First-principles data

Crystal	Space group	System	Functional	Remark	Result
surface reaction CH2C(O)CHC(CH)O_ads → CH2C(O)CHC(C)O_ads + H_ads on single-crystal Rh(211)	-	-	r2SCAN+rVV10//rev-vdW-DF2	the same calculation in rev-vdW-DF2 missed its lab check; the slab's lower magnetic state isn't used	activation barrier relative to the adsorbed reactant 0.62 eV
hydrogenated amorphous SiC with 42 atomic percent hydrogen (simulated as Si40C44H60)	-	reaction Si-CH3 + H2 → Si-H + CH4 of one molecule with one Si-CH3 bond, at one 1.88 Å bond picked as typical, with the attacked Si bonded to 4 C, and the leaving C to 3 H and 1 Si at angles of 109°, 112° and 113° to the bond, with the molecule beside it, before it reacts	r2SCAN+rVV10	the glass is a bond-switching model	separation between the Si under attack and the departing C 1.88 Å; Si(attacked)–H(attacking, from the molecule) distance 3.74 Å; attacking hydrogen–transferred hydrogen separation 0.74 Å; leaving C–transferred H separation 3.53 Å
non-crystalline InGaZnO4 formed by cooling at 270 kelvin per picosecond	-	O atom (bonded to 4 In; 3.70 Å from the defect) at an O vacancy (charge +2; the missing O was bonded to 3 In and 1 Ga; nearest metals In at 2.0 Å, In at 2.2 Å, Ga at 2.8 Å, In at 2.8 Å and In at 3.5 Å)	HSE06 on r2SCAN geometries	such values missed their lab check; a learned potential made the glass; the structure isn't a minimum in HSE06; includes a lasting rearrangement of the glass	NQCC C_Q for ¹⁷O -2.57 MHz
a-Al2O3 slab with 7.2 surface OH per nm²	-	reaction Mo(CO)6 → Mo(CO)5* + CO at a full inhibitor layer of HCOOH (bound by HCOOH + OH* → CHO2* + H2O; 4.5 per nm²), less one molecule per cell,, in-plane cell area 1.11 nm²	r2SCAN+rVV10	one patch of a glass that a learned potential made; the slab has a lower form	reacting Mo-O distance at the transition state 3.16 Å; reacting Mo-C distance at the transition state 3.40 Å
NbCl5 on the 0.25 ML hcp-O (2×2) precovered Ru(0001) surface	-	non-dissociative adsorption, θ = 0.99 nm⁻²	rev-vdW-DF2	not checked against measurements	adsorption energy (negative if bound) -2.94 eV
alpha-gallium oxide	-	copper replacing gallium (CuGa)	r2SCAN	-	d_NN(Cu–O) at q = +2 1.90 Å; copper displacement from the lattice site in the +2 charge state 0.17 Å; d_NN(Cu–O) at q = +1 1.91 Å; copper displacement from the lattice site in the +1 charge state 0.12 Å; d_NN(Cu–O) at q = -1 1.96 Å; copper displacement from the lattice site in the -1 charge state 0.04 Å
2H-WSe2	P63/mmc	Ca on W's site	r2SCAN+rVV10 with HSE06 band edges	-	ZPL (h⁺ capture at q = -2) 1.05 eV; lattice relaxation energy for hole capture by the -2 charge state 0.04 eV; emission bandwidth at 300 K for hole capture by a center of charge -2 0.11 eV
SnF4 bulk	I4/mmm	etch reaction SnF4(s) + 3 CH3SH(g) → SnF(SCH3)3(g) + 3 HF(g)	ωB97M-V//r2SCAN+rVV10	only r2SCAN+rVV10 has a lab check's verdict	energy of the overall reaction per atom removed 1.34 eV
the aqueous equilibrium [PbF(H2O)3]⁺ ⇌ [PbF(OH)(H2O)2] + H⁺	-	-	r2SCAN-D4/SMD//B3LYP-D4 with no outer waters and a literature proton hydration energy	the same calculation in ωB97M-V/SMD missed its lab check; the method's mean absolute error on like measurements is 4.0 log units	−log₁₀ K_a (T = 25 °C) 8.5
reaction Pt(CH3)2(CO)2(g) + 2 SiH3Cl(g) → PtSi(s) + SiCl2(g) + 2 CO(g) + 3 H2(g) + 2 CH3(g)	-	-	ωB97M(2) with measured sublimation enthalpies and rev-vdW-DF2's formation energy of the solid	the same calculation in ωB97M-V missed its lab check	reaction enthalpy ΔH at T = 298 K 3.31 eV
Ru adatom on pseudomorphic 2 ML Co/Cu(100)	-	-	RPBE	not checked against measurements; the added element's arrangement is assumed	lowest-barrier direction's hop activation energy 0.872 eV; surface exchange barrier 0.872 eV
ordered Hf0.5Zr0.5O2	P2_1, no. 4	antimony replacing hafnium (SbHf), atomically ordered alloy, each species in equilibrium with its pure elemental phase	r2SCAN with HSE06 band edges	not checked against measurements	formation energy with the Fermi level at midgap 7.59 eV; most stable charge state with the Fermi level at midgap 1 e
the aqueous cleavage of the Si-O bond of Si(CH2Cl)(OH)2-OSiH3 (a cluster model of a low-k film or a silane's monolayer) by HF2⁻	-	3 further explicit waters, etchant at 1 mol/L, associative path	PBE0-D3(BJ)/SMD//B3LYP-D4	this method missed its lab check; the change with temperature is unreliable	log10 of the Eyring rate constant per bond (s⁻¹) at 80 °C and 1 M etchant 2.4
aqueous conversion of [TeCl3(OH)(H2O)] (distorted square pyramidal, singlet) to [TeCl3(OH)] (seesaw, singlet)	-	balanced with H2O(l)	ωB97M-V/SMD//B3LYP-D4 with no outer waters	not checked against measurements	standard-state Gibbs free energy change (25 °C) 6.4 kJ/mol
gas-phase dissociative ionization e⁻ + BCl2(NMe3) → BCl(NMe3)⁺ + Cl + 2 e⁻	-	-	B2GP-PLYP-D3(BJ)//ωB97X-D3(BJ)	not checked against measurements	thermodynamic energy threshold E_thr at 0 K 10.25 eV
amorphous HfO2 with 6.7 OH per nm²	-	reaction [C4H4N]* + HfCp(NMe2)3 → NMe2* + [C4H4N]Hf(C5H5)(NMe2)2 (HfCp(NMe2)3 = (cyclopentadienyl)tris(dimethylamido)hafnium) at a full inhibitor layer of pyrrole (bound by pyrrole + OH* → C4H4N* + H2O; 3.3 per nm²), less one molecule per cell,, 1.19 nm² cell, gas at 10 Pa	transition-state theory on optB88-vdW//r2SCAN+rVV10	not checked against measurements; from a constrained structure, not a true saddle; one patch of a glass that a learned potential made; with estimated vibrations	Arrhenius activation energy of the reaction from the adsorbed state at 250 °C 1.31 eV; log10(k/s⁻¹) from the adsorbed state at 250 °C -2.3; base-10 logarithm of the reverse rate coefficient in s⁻¹ at 250 °C 1.5; base-10 logarithm of the reactive sticking coefficient, 250 °C -6.6
OsAl	Pm-3m, no. 221	boron trapped by the osmium vacancy, B coordinated by 7 Os and 1 Al, one Al displaced from its site onto the Os sublattice, vacancy formation energy included, B from B2H6 with H2 as by-product, removed Os referenced to elemental Os	r2SCAN+rVV10 on rescaled r2SCAN geometries	not checked against measurements	energy of solution ΔE_sol (ZPE not included) 1.94 eV; zero-point-corrected dissolution energy (zero-point term from r²SCAN) 1.55 eV
breaking of the Si-N bond by F⁻(aq) in silicon nitride modeled as the cluster Si(NHSiH3)2(OH)-NHSiH3	-	associative pathway, 3 additional explicit waters, etchant concentration 1 mol/L	PBE0-D3(BJ)/SMD//B3LYP-D4	this method missed its lab check; ωB97M-V's Si-N barriers are far below those from measured etch rates	Δ‡G at 25 °C (greatest increase from the reactants or any preceding local minimum) 69.1 kJ/mol; log10 of the Eyring rate constant per bond (s⁻¹) at 25 °C and 1 M etchant 0.7
the reaction SiCl2I2* → SiCl2I* + I* on Si-terminated NbSi2(10-12)	-	-	harmonic transition-state theory on RPBE//rev-vdW-DF2	the saddle is mainly another motion than the bond's breaking	common logarithm of the rate constant of the back reaction in s⁻¹ per site, at 300 °C and unit coverages -1.2; log10 γ at 300 °C, γ = reaction probability per gas-surface collision -10.2
4H-silicon carbide	-	antimony interstitial (Sb(i)), in the lowest-energy configuration along its migration path	r2SCAN	a rival form or path lies close; not checked against measurements	lowest of the three principal elastic dipole components, charge +3, Fermi level pinned to the VBM (positive = lattice dilation) 28.4 eV; middle eigenvalue of the elastic dipole tensor, charge state +3, E_F at the valence band maximum (positive for lattice expansion) 30.9 eV; largest principal value of the elastic dipole tensor in charge state +3 with the Fermi level at the VBM (positive for lattice expansion) 31.4 eV
a-SiO2 with OH:Si = 1:6 (Si36O75H6 cell)	-	reaction Si-O + H2 → Si-H + H-O of one molecule with one Si-O bond, for one representative 1.61 Å Si–O bond, attacked Si coordinated by 4 O, leaving O by 2 Si, Si–O–Si angle 134°	PBE0-D3(BJ) on r2SCAN+rVV10 geometries	the same calculation in r2SCAN+rVV10 missed its lab check on reaction energies; the glass is a bond-switching model	net reaction energy E_rxn (reference: molecule in vacuum and empty glass matrix, negative values favorable) 1.39 eV
Si–Cl hydrolysis of Si(OH)3-Cl (aqueous, HF-assisted)	-	explicit solvation by 3 extra waters, 1 molar etchant, direct channel, not via an adduct	ωB97M-V/SMD//B3LYP-D4	this method missed its lab check	ΔG of the reactant complex vs. separated reactants (25 °C) 25.2 kJ/mol; free-energy barrier from the separated reactants at 25 °C for forming Si–O and breaking Si–Cl with 2 H transfers 51.3 kJ/mol; G(product complex) − G(separated reactants) at 25 °C -7.9 kJ/mol
10-cation-layer rutile (P42/mnm) TiO2(001) slab in vacuum	-	under +2% biaxial strain, clean surfaces	r2SCAN+rVV10	not checked against measurements	average M–O_2c bond length at the higher-vacuum-level surface 1.87 Å; avg. O Bader charge (bound to 2 cations, higher-E_vac face) -1.13 e; average M–O_3c bond length at the higher-vacuum-level surface 1.97 Å; avg. O Bader charge (bound to 3 cations, higher-E_vac face) -1.13 e
the gas-phase ion-pair formation e⁻ + InH(OMe)2 → In(OMe)2⁺ + H⁻ + e⁻	-	-	CCSD(T)//ωB97X-D3(BJ)	not checked against measurements	thermodynamic energy threshold E_thr at 0 K 9.59 eV